{"formula": "orthorhombic neodymium copper germanide (Nd₃CuGe₂)", "sg": "Pnma, #62", "case": "(100) surface", "xc": "r²SCAN", "workfunction [eV]": 3.18}
{"formula": "kesterite-type ZnCu₂GeTe₄", "case": "H in an interstitial position (Hᵢ)", "xc": "the study of a defect (r2SCAN, against HSE06's band edges)", "defect formation energy (DFE) with EF at the center of the band gap, under defect-favoring growth conditions [eV]": 1.73}
{"formula": "CdRh2O4", "sg": "Fd-3m", "xc": "r²SCAN", "V/N [Å^3/atom]": 12.2}
{"formula": "pyrochlore Mo₂Eu₂O₇", "xc": "r²SCAN", "total magnetic moment per atom [μB per atom]": 1.45}
{"formula": "orthorhombic barium yttrium silver selenide (BaYAgSe₃)", "sg": "Cmcm, #63", "case": "(010) surface", "xc": "r²SCAN", "γ_surf [J/m2]": 0.56}
{"formula": "tetragonal copper zinc gallium selenide (CuZnGaSe₃)", "sg": "I4̄2d, #122", "xc": "r2SCAN+rVV10", "surface energy weighted by Wulff facet area fractions [J/m2]": 0.60, "dominant facet family's share of the equilibrium crystal shape (ECS) area [%]": 38, "Wulff shape flatness": 1, "particle elongation (Gibbs–Wulff construction)": 1.1, "sphericity Ψ of the equilibrium particle shape": 0.92, "5 nm particle formation energy [eV per atom]": -0.538}
{"formula": "defect chalcopyrite mercury gallium telluride(110) slab", "sg": "I4̄, #82", "xc": "r2SCAN+rVV10", "remark": "may be polar", "γ_surf [J/m2]": 0.50}
{"formula": "CoGa2F9", "sg": "C2/m", "xc": "r²SCAN", "mass density [g/cm³]": 3.80, "energy above the convex hull of competing phases [meV per atom]": 40, "cohesive energy (E_coh) [eV per atom]": 4.14}